When substitutional Pb on the Si site (Pb$_\text{Si}$) in 3C-SiC (neutral, 1e20 defects/cm³) is calculated with PBEsol (partly with r2SCAN force constants) + T-matrix and Boltzmann transport (remark: the same calculation in r2SCAN missed its lab check; from a small supercell, whose images affect the defect strongly), the phonon thermal conductivity at 300 K with mean free paths limited to 20 nm by boundary scattering is 30.8 W/(m K), the phonon thermal conductivity at 300 K with mean free paths limited to 100 nm by boundary scattering is 69.2 W/(m K) and the phonon thermal conductivity at 300 K with mean free paths limited to 1000 nm by boundary scattering is 106 W/(m K). We ran r2SCAN+rVV10 on layered hexagonal AlN co-doped with 16.7 cat% Mg and 16.7 cat% Ti, held flat (stress-free, one quasi-random Al32Mg8Ti8N48 cell) and found that its cell volume normalised by the number of cation sites is 20.52 Å3 and its lattice constant ratio (c/a) is 1.243. When the gas-phase ion-pair formation e⁻ + CrO2(OH) → CrO2⁺ + OH⁻ + e⁻ is calculated with r2SCAN-D4//ωB97X-D3(BJ) (remark: not checked against measurements; the double hybrid and the other functionals disagree), the reaction threshold energy from thermochemistry at 0 K is 12.27 eV. We ran LAK on r2SCAN geometries on an O atom (bonded to 3 Ga at 1.87 to 1.93 Å) (the higher in coupling of 2 such) in amorphous Ga$_{2}$O$_{3}$ (defect-free, quenched sample 4) (remark: such values missed their lab check; a learned potential made the glass) and found that its ¹⁷O C_Q is 4.37 MHz. We ran r2SCAN+rVV10 on tetragonal (P42/nmc) ZrO2 with Ga on 6.25% of the cation sites and F on 3.12% of the anion sites (stress-free, one quasi-random Zr30Ga2O62F2 cell) and found that its volumetric mass density is 6.027 g/cm3 and its effective polar phonon frequency is 225 cm⁻¹. We ran HSE06 on r2SCAN geometries on SiC (polytype 3C, space group F-43m, dopant P, C-site dopant occupancy 3.7%, concentration 1.8×10²¹ cm⁻³) (periodic array of neutral dopants, at the undoped r2SCAN lattice, no spin-orbit coupling) (remark: not checked against measurements) and found that its ε$_{F}$ − ε$_{c}$ for the undoped host with a jellium background at matched electron concentration is 0.745 eV. When an O atom (bonded to 1 In and 2 Ga; 3.83 Å from the defect) at an O vacancy holding two H (charge +2; as one H on metal and a hydroxyl; the missing O was bonded to 3 In and 1 Zn; nearest metals In at 2.0 Å, Zn at 2.1 Å, In at 2.3 Å, In at 2.7 Å and Ga at 3.1 Å) in amorphous multicomponent oxide with In, Ga and Zn cations in a mole ratio of 4:2:3 is calculated with DFT-r2SCAN (remark: such values missed their lab check; a learned potential made the glass; the sign means little, as η is near 1), the ¹⁷O C_Q is -4.47 MHz and the quadrupole asymmetry parameter η is 1. We ran PBE0-D3(BJ) on gaseous GaH2(NHtBu) and found that its molecular dipole moment is 1.03 D, its energy of the highest occupied molecular orbital is -6.75 eV, its calculated HOMO-LUMO separation is 5.96 eV, its zero-point energy (ZPE) is 399.1 kJ mol⁻¹, its standard-state entropy at 298 K is 379 J/(mol K) and its harmonic wavenumber of the strongest infrared band is 2002 cm⁻¹. When gaseous Sn(NH2)⁻ (triplet, anion of: amidotin) is calculated with ωB97X-D3(BJ), the tin–nitrogen distance is 2.152 Å. When a substitutional O impurity (O$_\text{C}$) in cubic diamond (C) (charge +1, spin 1/2, about C3v symmetry, nucleus: C with 4 C at 1.53 to 1.54 Å, 3.71 Å from the atom with the most spin, mean of 3 alike) is calculated with PBEsol on HSE06 geometries, the isotropic HFCC for ¹³C is 11.5 MHz, the axial component b of the carbon-13 hyperfine tensor (A∥ = a + 2b) is 1.39 MHz and the local spin population from Voronoi analysis is 0.011 electrons. When a 2-atom Mo cluster on β-Si$_{3}$N$_{4}$(10$\bar{1}$0) with 4.5 NH$_{2}$ and 4.5 NH per nm² (unreacted with the surface) is calculated with r2SCAN+rVV10 (remark: this method missed its lab check; may include a change of the surface itself; the flat form isn't level), the energy of the heaped or upright form less the flat-lying form is -0.08 eV. We ran PBEsol ΔSCF on r2SCAN+rVV10 geometries on an F atom (bonded to Si of the surface; one of 2 alike) of reacted F2 (split into 2 × F (on Si)) on Si(100)-(2×1), with one H on each dimer atom (coverage 0.85 per nm²) (remark: not checked against measurements; other products may be lower) and found that its F 1s core-level shift (CLS) from F bonded to F in the free F$_{2}$ molecule is -6.22 eV. We ran DFT-r2SCAN on L12 PdCu3 (Pm-3m) (remark: not checked against measurements) and found that its squared free-carrier (Drude) plasma energy is 52.2 eV². When the reaction Si3H8* + Cl* → SiH3SiH2SiH2* + HCl* on Si-terminated ZrSi2(021) (axes c < a < b) is calculated with r2SCAN+rVV10//rev-vdW-DF2 (remark: the same calculation in rev-vdW-DF2 missed its lab check; a pose with a barely broken bond is lower; a lower minimum lies just before the saddle; probably too high; only an estimate, as no saddle converged; further bonds break past the saddle), the barrier height from the separately adsorbed reactants is 0.78 eV. When interstitial Zr in monoclinic ZrO2 (P21/c) (charge +1, spin 1/2, about C1 symmetry) is calculated with PBEsol on HSE06 geometries, the integrated spin density summed over all O sites is 0.28 electrons and the integrated spin density summed over all Zr sites is 0.72 electrons. We ran r2SCAN ΔSCF on r2SCAN+rVV10 geometries on an F atom (bonded to Ti of the surface; one of 2 alike) of reacted SF6 (split into F4S (with no bond to the surface) and 2 × F (on Ti)) on TiN(111) covered by 2/3 ML O + 1/3 ML OH, both on the N sites that continue the bulk lattice (coverage 1.08 per nm²) (remark: not checked against measurements; an idealized termination; other products may be lower) and found that its F 1s binding energy shift relative to F bonded to S in gas-phase SF$_{6}$ (work function of the adsorbate-free surface added) is -6.65 eV, its initial-state contribution to the fluorine 1s chemical shift from fluorine bonded to sulfur in SF$_{6}$ vapour, corrected by adding the adsorbate-free substrate's work function is -3.37 eV and its final-state contribution to the F 1s core-level shift relative to F bonded to S in gas-phase SF$_{6}$, with the work function of the adsorbate-free surface added is -3.28 eV. We ran HSE06 on r2SCAN geometries on an O atom (bonded to 3 Zn; to 1 In and 3 Zn without the defect; 2.10 Å from the defect) at interstitial H (charge +1; as a hydroxyl; nearest metals Zn at 2.4 Å, In at 2.7 Å, In at 2.9 Å, Zn at 2.9 Å and In at 2.9 Å) in amorphous InGaZnO4 (remark: such values missed their lab check; a learned potential made the glass; includes a lasting rearrangement of the glass) and found that its ¹⁷O C_Q is 2.74 MHz. We ran r2SCAN+rVV10 on wurtzite GaN with 8.33% Gd on the cation sublattice ((0001) film at -2% biaxial strain, one quasi-random Ga44Gd4N48 cell) (remark: not checked against measurements) and found that its piezoelectrically stiffened longitudinal sound velocity along the c axis is 7.57 km s⁻¹. When an O atom (bonded to 2 Ga and 1 Zn; 3.61 Å from the defect) at interstitial H (charge -1; as H on metal; nearest metals Ga at 1.5 Å, Ga at 2.0 Å, Ga at 3.2 Å, Zn at 3.3 Å and Ga at 3.6 Å) in amorphous gallium-zinc oxide (5:1 Ga:Zn) is calculated with HSE06 on r2SCAN geometries (remark: such values missed their lab check; a learned potential made the glass; usually not the lowest form at this charge; includes a lasting rearrangement of the glass), the ¹⁷O C_Q is 5.74 MHz. When the reaction O-H* + HfCl4 → O-HfCl3* + HCl at a full inhibitor layer of (dimethylamino)trimethylsilane (bound by SiMe3(NMe2) + H* → SiC3H9* + C2H7N; 3.4 per nm²), less one molecule per cell, on amorphous TiO$_{2}$ with 4.1 OH/nm² (1.46 nm² cell) is calculated with optB88-vdW//r2SCAN+rVV10 (remark: not checked against measurements; one patch of a glass that a learned potential made), the transition-state energy relative to the separated reactants is -0.80 eV, the E$_{TS}$ − E$_{IS}$, with the adsorbed state as initial state (IS) is 0.81 eV, the ΔE$_{TS}$ = E$_{TS}$(with inhibitor) − E$_{TS}$(without inhibitor), best site on each surface is 0.58 eV, the reaction energy to the adsorbed products, relative to the separated reactants is -1.05 eV and the energy of the separated products relative to the separated reactants is -0.73 eV. We ran DFT-HSE06 on substitutional Mg on the Si site (Mg$_\text{Si}$) in orthorhombic Si$_{2}$CN$_{4}$ (Aea2) (remark: a charge may not be stable; the host's gap may be too narrow) and found that its transition level ε(−1/0) measured from the VBM is 0.78 eV and its transition level ε(−1/0) measured down from the CBM is 5.03 eV. We ran r2SCAN+rVV10 on the etch reaction Ru(s) + 3 Hacac(g) → Ru(acac)3(g) + 1.5 H2(g) of solid Ru (P63/mmc) and found that its overall ΔE per removed atom is 0.86 eV. We ran DFT-r2SCAN on a Ga atom (bonded to 4 O at 1.82 to 1.93 Å) in amorphous In-Ga oxide (In:Ga = 3:1) (defect-free, quenched sample 3) (remark: such values missed their lab check; a learned potential made the glass; the sign means little, as η is near 1) and found that its ⁷¹Ga C_Q is 17.0 MHz and its quadrupole asymmetry parameter η is 0.92. We ran r2SCAN ΔSCF on the F-Hf pair (F$_\text{O}$–Hf$_\text{Si}$) in alpha-quartz SiO$_{2}$ (P3$_{2}$21) (charge -1, atom: O with 1 Si at 1.60 Å and 1 Hf at 1.95 Å, 1.9 Å from the defect) (remark: such values missed their lab check) and found that its O 1s core-electron binding energy shift (ΔCEBE) relative to the pristine lattice is -2.09 eV, its initial-state O 1s binding-energy shift with respect to the pristine crystal is -1.48 eV and its final-state term of the O 1s CLS (referenced to the defect-free bulk) is -0.61 eV.